r2SCAN gives monoclinic Al2Ga2PAs2Sb (No. 8) (2/2 SL) a direction-averaged hole mass m_h (harmonic mean) of 0.197 m_0.
LDA predicts that GeSSe (P3m1) has a K_0 of 48 GPa.